Task: estimate the r²SCAN with HSE06 band edges result for a H interstitial defect (Hᵢ) in Au₂ZnF₈ (space group P2₁/c, No. 14).
Answer: number of unpaired electrons (q = -1) 2